Computed values

Within HSE06 hybrid DFT, ordered Mg$_{0.5}$Zn$_{0.5}$Na$_2$SiSe$_4$ (Amm2) (at p = 3 GPa) is found to have a length of lattice vector a of 7.764 Å, a b-axis lattice constant of 7.759 Å, a lattice parameter c of 13.29 Å, a calculated density of 3.608 g/cm3, an average nearest-neighbor distance of 2.407 Å and a minimum first-shell coordination distance d$_{min}$ of Mg of 2.540 Å.
Within r2SCAN meta-GGA, MgBa$_5$Te$_5$S (Cm) is found to have a calculated band-gap energy of 1.93 eV.
C$_7$H$_4$Br$_2$S (P2$_1$/m) was studied in r2SCAN+D3(BJ), where its E$_{form}$ equals 0.08 eV atom⁻¹.
Within GGA-PBEsol, Al$_5$AgW$_2$Nb (C2) ((100) plane strained biaxially by -0.5%) (remark: doubtful: it relaxed to a cell whose proportions differ from the given one's by over 8%) is found to have an electronic density of states near the Fermi level (within about 0.2 eV) of 0.543 states/eV per atom, an elastic strain energy of 0.448 meV per atom and a mean in-plane stress σ$_∥$ (positive = tensile) of -0.892 GPa.
Within HSE06 hybrid DFT, Cd$_6$S$_5$Te (R3) (uniaxial strain ∥ [1$\bar{1}$00]: +1%) is found to have a length of lattice vector a of 7.401 Å, a lattice parameter c of 20.70 Å, a calculated density of 4.919 g/cm3, an average nearest-neighbor distance of 2.575 Å, a minimum first-shell coordination distance d$_{min}$ of Cd of 2.537 Å and a maximum distance from Cd to its first-shell neighbors of 2.793 Å.
Within GGA-PBEsol, CdHgMgS$_3$ (P3m1) is found to have a calculated band-gap energy of 0.70 eV.
Within GGA-PBEsol, SnMg$_3$Si$_2$O$_8$ (C2/m) ((100) plane strained biaxially by -2%) (remark: doubtful) is found to have a directionally averaged hole effective mass (harmonic mean) of 2.380 m₀.
Zn$_8$Ag$_2$AuCu$_3$ (Pm) was studied in r2SCAN meta-GGA, where its conventional unit cell angle β equals 110.2 deg.